Simulation summary

compound, space group, case, theory, remark, average DOS within approximately ±0.2 eV of the Fermi level [states/eV per atom]
YTiIr2Al, I-4m2, "(100) surface, 4.0 Å film", DFT-r2SCAN, doubtful, 0.701